## lead(II) oxide (PbO) (No. 44)
r²SCAN+rVV10 results
energy of formation: -1.16 eV/atom
experiment: PbO (red, P4/nmm): formation enthalpy = -218.9 kJ/mol (298 K)

## La6FeAs2 (P-62m)
r²SCAN+rVV10 results
energy of formation: -0.72 eV/atom